First-principles data

r2SCAN+rVV10 gives Ge on Sn's site in free-standing monolayer SnSe (puckered) (remark: a lower bound, as the guest's own compounds aren't counted; not checked against measurements) a formation energy of the neutral defect under Sn-rich conditions, with μ_Ge referenced to diamond-structure Ge of 0.52 eV and a formation energy of the neutral defect under Se-rich conditions, with μ_Ge referenced to diamond-structure Ge of -0.13 eV.

rev-vdW-DF2 gives an adatom of S on free-standing monolayer MoS2 (2H) under 2% biaxial compression (remark: not checked against measurements) a charge-neutral formation energy, α-S reference of 1.05 eV, a formation energy in charge state 0 with the chemical potentials at the Mo-rich limit of 2.37 eV and a formation energy in charge state 0 with the chemical potentials at the S-rich limit of 1.05 eV.

r2SCAN+rVV10 gives Bi on W's site in free-standing monolayer 2H-WSe2 (remark: a lower bound, as the guest's own compounds aren't counted; not checked against measurements) an E_form (neutral, W-rich, solid Bi reservoir) of 5.01 eV and an E_form (neutral, Se-rich, solid Bi reservoir) of 3.38 eV.

r2SCAN+rVV10 gives W_Zr in free-standing monolayer 1T-ZrSe2 (remark: a lower bound, as the guest's own compounds aren't counted; not checked against measurements) a neutral defect formation energy (Zr-rich, W from bcc W) of 4.51 eV and a neutral defect formation energy (Se-rich, W from bcc W) of 0.02 eV.

rev-vdW-DF2 gives Y on Mo's site in free-standing monolayer 2H-MoTe2 (remark: not checked against measurements) an E_form (neutral, hcp Y and bcc Mo references) of -0.39 eV.

rev-vdW-DF2 predicts that Cr on Hf's site in free-standing monolayer 1T-HfSe2 (remark: depends on the cell's size; not checked against measurements) has a formation energy when neutral (from bcc Cr and hcp Hf) of 2.87 eV.

HSE06 hybrid DFT gives Se interstitial within a freestanding 2H-MoSe2 monolayer (remark: the same atoms are lower as another defect; not checked against measurements) an E^f[X^0] with μ_Se fixed at bulk elemental Se of 5.54 eV, a formation energy in charge state 0 with the chemical potentials at the Mo-rich limit of 6.70 eV and a formation energy in charge state 0 with the chemical potentials at the Se-rich limit of 5.54 eV.

HSE06 hybrid DFT predicts that an adatom of H on free-standing monolayer SnS (puckered) (remark: not checked against measurements) has an E_f(q = 0), H2 gas reference of 1.41 eV.

rev-vdW-DF2 gives Se-site H in free-standing InSe single layer (remark: not checked against measurements) a defect formation energy in the neutral charge state, with chemical potentials set by H2 gas and solid Se of 2.60 eV.

r2SCAN+rVV10 gives OH on Se's site in free-standing monolayer 1T-SnSe2 (remark: depends on the cell's size; not checked against measurements) a formation energy when neutral (from O2 gas, H2 gas and solid Se) of -1.96 eV.

HSE06 hybrid DFT predicts that free-standing 2H-WS2 monolayer with B at the S site (remark: not checked against measurements) has a formation energy when neutral (from α-B and α-S) of 4.29 eV.

rev-vdW-DF2 predicts that adjacent S vacancies in the same plane of free-standing monolayer 1T-HfS2 (remark: depends on the cell's size; not checked against measurements) has a charge-neutral formation energy, α-S reference of 6.82 eV, a formation energy in charge state 0 with the chemical potentials at the Hf-rich limit of 2.10 eV and a formation energy in charge state 0 with the chemical potentials at the S-rich limit of 6.82 eV.